At the SevenNet-l3i5 (machine-learned potential) level, LiScCu2O4 (P4/mmm) shows an elastic constant C11 of 332.7 GPa, an elastic constant C12 of 192.2 GPa, an elastic constant C13 of 16.96 GPa, an elastic constant C33 of 150.3 GPa and an elastic constant C44 of -20.34 GPa.
According to SevenNet-l3i5 (machine-learned potential), CsSrWNbO6 (F-43m) has an elastic constant C11 of -1866 GPa, an elastic constant C12 of 1141 GPa and an elastic constant C44 of 46.59 GPa.
According to SevenNet-0 (machine-learned potential), BaMgF4 (R-3m) (remark: doubtful: the cell is unstable against strain in DFT) has an elastic constant C11 of 34.14 GPa, an elastic constant C12 of 96.46 GPa, an elastic constant C13 of 58.08 GPa, an elastic constant C33 of 115.3 GPa and an elastic constant C44 of 34.79 GPa.
According to DFT-LDA, MgTiO3 (P4mm) (remark: doubtful: the cell is unstable against strain in DFT) has an elastic constant C11 of 205.2 GPa, an elastic constant C12 of 42.97 GPa, an elastic constant C13 of 67.28 GPa, an elastic constant C33 of 75.75 GPa and an elastic constant C44 of -202.5 GPa.
According to DFT (PBEsol), TiPd2Ir (Fm-3m) (remark: doubtful: the cell is unstable against strain in DFT) has an elastic constant C11 of 126.8 GPa, an elastic constant C12 of 273.5 GPa and an elastic constant C44 of 89.20 GPa.
At the DFT (PBEsol) level, CaGa6 (Pm-3m) (remark: doubtful: the cell is unstable against strain in DFT) shows an elastic constant C11 of 96.97 GPa, an elastic constant C12 of 11.30 GPa and an elastic constant C44 of -15.40 GPa.
At the MACE-MPA-0 (machine-learned potential) level, Zn2SnSiO6 (R3) shows an elastic constant C11 of 288.3 GPa, an elastic constant C12 of 124.2 GPa, an elastic constant C13 of 52.27 GPa, an elastic constant C33 of 187.7 GPa and an elastic constant C44 of 4.75 GPa.
At the PET-MAD-S 1.6 (machine-learned potential) level, Zn5Sn7 (I4mm) shows an elastic constant C11 of 54.43 GPa, an elastic constant C12 of 61.53 GPa, an elastic constant C13 of 42.53 GPa, an elastic constant C33 of 70.49 GPa and an elastic constant C44 of -4.34 GPa.
At the PET-OMat-S (machine-learned potential) level, RuNi2Ga (Fm-3m) shows an elastic constant C11 of 150.1 GPa, an elastic constant C12 of 219.3 GPa and an elastic constant C44 of 88.12 GPa.
At the SevenNet-l3i5+D3(BJ) (machine-learned potential) level, LaYNb2O8 (I-4) shows an elastic constant C11 of 203.5 GPa, an elastic constant C12 of 116.6 GPa, an elastic constant C13 of 74.49 GPa, an elastic constant C33 of 174.4 GPa and an elastic constant C44 of 34.16 GPa.
At the SevenNet-l3i5+D3(BJ) (machine-learned potential) level, CdSnO2 (P4mm) (at 2 GPa) shows an elastic constant C11 of 45.55 GPa, an elastic constant C12 of 53.14 GPa, an elastic constant C13 of 31.83 GPa, an elastic constant C33 of 80.87 GPa and an elastic constant C44 of -5.52 GPa.
At the EAM (force field) level, TaCo (Pm-3m) (remark: not the ground state) shows an elastic constant C11 of 152.3 GPa, an elastic constant C12 of 166.6 GPa and an elastic constant C44 of 91.53 GPa.
At the DFT (PBE) level, HfGeO4 (P-4m2) (remark: doubtful: the cell is unstable against strain in DFT) shows an elastic constant C11 of 238.9 GPa, an elastic constant C12 of 259.6 GPa, an elastic constant C13 of 72.81 GPa, an elastic constant C33 of 179.0 GPa and an elastic constant C44 of -664.8 GPa.
At the MACE-MPA-0+D3(BJ) (machine-learned potential) level, SnZnO2 (P4mm) (remark: doubtful: the cell is unstable against strain in DFT) shows an elastic constant C11 of 101.2 GPa, an elastic constant C12 of 63.94 GPa, an elastic constant C13 of 6.49 GPa, an elastic constant C33 of 17.58 GPa and an elastic constant C44 of -2.00 GPa.
At the SevenNet-0 (machine-learned potential) level, Ca2H3AsO6 (P-62m) (remark: doubtful: the cell is unstable against strain in DFT) shows an elastic constant C11 of 103.5 GPa, an elastic constant C12 of 59.18 GPa, an elastic constant C13 of 26.21 GPa, an elastic constant C33 of 95.99 GPa and an elastic constant C44 of -18.23 GPa.
At the SevenNet-l3i5 (machine-learned potential) level, CrCdSTe (P3m1) (remark: doubtful: it relaxed to a cell whose proportions differ from the given one's by over 8%) shows an elastic constant C11 of 72.60 GPa, an elastic constant C12 of 44.81 GPa, an elastic constant C13 of 33.98 GPa, an elastic constant C33 of 59.27 GPa and an elastic constant C44 of -0.04 GPa.
At the PET-OMat-S (machine-learned potential) level, ZnMgGa2Ge2 (P3m1) shows an elastic constant C11 of 65.48 GPa, an elastic constant C12 of 75.32 GPa, an elastic constant C13 of 38.49 GPa, an elastic constant C33 of 48.72 GPa and an elastic constant C44 of 16.26 GPa.
At the PET-OMAD-S (machine-learned potential) level, MgReAs2 (R3m) shows an elastic constant C11 of 121.5 GPa, an elastic constant C12 of 114.2 GPa, an elastic constant C13 of 43.30 GPa, an elastic constant C33 of 59.57 GPa and an elastic constant C44 of -19.42 GPa.
At the MACE-MPA-0 (machine-learned potential) level, Al3Ge (P63/mmc) shows an elastic constant C11 of 83.84 GPa, an elastic constant C12 of 56.97 GPa, an elastic constant C13 of 46.82 GPa, an elastic constant C33 of 72.73 GPa and an elastic constant C44 of -1.18 GPa.
At the PET-OMat-S (machine-learned potential) level, Na4Mg2CS2 (P4/mmm) shows an elastic constant C11 of 64.16 GPa, an elastic constant C12 of 26.18 GPa, an elastic constant C13 of 12.76 GPa, an elastic constant C33 of 36.61 GPa and an elastic constant C44 of 14.72 GPa.
At the DFT (r2SCAN) level, La (Im-3m) (remark: doubtful: the cell is unstable against strain in DFT) shows an elastic constant C11 of -23.43 GPa, an elastic constant C12 of 40.82 GPa and an elastic constant C44 of 1.82 GPa. Measurements on it find a C44 of 10 GPa (bcc, bcc phase, stabilised by temperature).
At the PET-OMat-S (machine-learned potential) level, TaIr2Ag (Fm-3m) shows an elastic constant C11 of 219.6 GPa, an elastic constant C12 of 252.0 GPa and an elastic constant C44 of 134.7 GPa.
According to PET-MAD-S 1.6 (machine-learned potential), VN (P63mc) (on the lattice of AlN) has an elastic constant C11 of 262.6 GPa, an elastic constant C12 of 223.2 GPa, an elastic constant C13 of 289.5 GPa, an elastic constant C33 of 194.6 GPa and an elastic constant C44 of 13.80 GPa.
According to PET-OMAD-S (machine-learned potential), bcc In has an elastic constant C11 of 37.71 GPa, an elastic constant C12 of 40.67 GPa and an elastic constant C44 of 13.10 GPa.